ThPu2I6 in R3m by HSE06 hybrid DFT => calculated band gap 0.17 eV
HfVCAs in P63mc by r2SCAN meta-GGA => calculated band gap 0.00 eV
Al₁₉Co₆U₂ in C2/m by r2SCAN meta-GGA => calculated band gap 0.00 eV
Cd₂Cl₈PuRb in P-1 by HSE06 hybrid DFT => calculated band gap 3.63 eV
FNaNb₂O₆Sr in I-4m2 by HSE06 hybrid DFT => calculated band gap 3.37 eV
Cl₂F₅Np in P-1 by HSE06 hybrid DFT => calculated band gap 1.76 eV
Cl₅Na₂Sc in Cmcm by r2SCAN+rVV10 => calculated band gap 3.96 eV
Rb3Y3PuS8 in R-3m by HSE06 hybrid DFT => calculated band gap 2.01 eV
FeMn₂Sn₃ in Cmmm by HSE06 hybrid DFT => calculated band gap 0.00 eV
ordered Sr₂CuW₀.₈Mo₀.₂O₆ in I4/m by r2SCAN+U => calculated band gap 1.82 eV
O₈PbSrU₂ in R-3m by r2SCAN meta-GGA => calculated band gap 1.98 eV
Al₂BaS₄ in I422 by HSE06 hybrid DFT => calculated band gap 4.93 eV [lab value: Al2BaS4 (cubic, Pa-3): band gap 4.1 eV]
Ag₄Bi₃InS₈ in R-3m by HSE06 hybrid DFT => calculated band gap 0.09 eV
Mg₂S₆SbTl₃ in C2/m by HSE06 hybrid DFT => calculated band gap 0.55 eV
LaYbSe3 in Cmcm by HSE06 hybrid DFT => calculated band gap 1.12 eV
AlCrF₆ in Fm-3m by HSE06 hybrid DFT => calculated band gap 5.43 eV